Computed values

LiNiPO4 (Pnma)
functional: LDA
remark: in its own antiferromagnetic order
magnetization M: 0.0 μB per atom